First-principles data

crystal; case; method; remark; coverage-induced change in adsorption energy from the clean surface (positive if weaker) [eV]
Rh(EtCp)(chd) adsorbed on Rh(111) precovered with 5.7 NH per nm²; 1.57 nm² cell, chd: 1,3-cyclohexadiene; r²SCAN+rVV10//rev-vdW-DF2; "the same calculation in rev-vdW-DF2 missed its lab check on clean surfaces; the slab's lower magnetic state isn't used; it binds differently on the clean surface"; 0.67
MoO2Br2 on Si-terminated tetragonal MoSi2(112) in the presence of preadsorbed bromine (6.5 × 10¹⁴ atoms/cm²); slab cell with a surface area of 1.24 nm²; RPBE//rev-vdW-DF2; "the same calculation in rev-vdW-DF2 missed its lab check on clean surfaces; the surface itself rearranges; it may split as it lands; an adsorbed state may be short-lived; the layer has a lower arrangement that the search missed"; 2.27
Ru(cymene)(chd) adsorbed on Ru(0001) precovered with 7.5 O per nm²; 1.59 nm² cell, chd: 1,3-cyclohexadiene, cymene: p-cymene; rev-vdW-DF2; "this method missed its lab check on clean surfaces; includes a transfer of charge that depends on the cell, and is probably overstated; it binds differently on the clean surface"; 0.59
Zn(C2H5)2* on hfac-precovered Ir(111) (1.9 hfac/nm²); 1.61 nm² cell, hfac: hexafluoroacetylacetonate; r²SCAN+rVV10//rev-vdW-DF2; "the same calculation in rev-vdW-DF2 missed its lab check on clean surfaces; an adsorbed state may be short-lived; it may split as it lands; the clean surface's cell may differ in width"; -0.07